DFT results

Within r²SCAN+rVV10, spinel CoCr2O4 (space group Fd-3m) is found to have a ρ_calc of 5.29 g cm⁻³, an energy above the convex hull of competing phases of -34 meV/atom and a cohesive energy of 5.58 eV per atom. As measured, it has a density of 5.14 g/cm³ (cubic).
Within r²SCAN, TaFeCoAl (space group F-43m) is found to have a frozen-geometry energy gain of ferromagnetic over antiparallel order of -84.8 meV per magnetic atom, a Δ(E_AFM − E_FM) per +1% volumetric strain of -5.82 meV per magnetic atom, a relative volume excess of the ferromagnetic state over the antiparallel spin state of -1.70 % and a ratio of local moment magnitudes in the ferromagnetic state to those in the antiferromagnetic state of 0.62.
Within r²SCAN+U, strontium calcium manganese oxide (SrCaMn2O6) (space group P312) is found to have an E_form of -2.51 eV per atom.
barium osmium hydride (Ba2OsH6) (space group Fm-3m) was studied in r²SCAN, where its calculated bandgap equals 2.25 eV.
lithium beryllium hydride (Li2BeH4) (space group R-3) was studied in r²SCAN, where its high-frequency dielectric constant ε_∞ (r2SCAN) equals 2.19.
lithium calcium arsenide (LiCaAs) (space group Pnma) was studied in GGA-PBE, where its E_form equals -1.07 eV per atom.
K2Ti5O8N2 (space group C2/m) was studied in HSE06, where its calculated bandgap equals 3.39 eV.
NaMnAsPO7 (space group P1) was studied in r²SCAN+U, where its average volume per atom equals 11.6 Å^3/atom.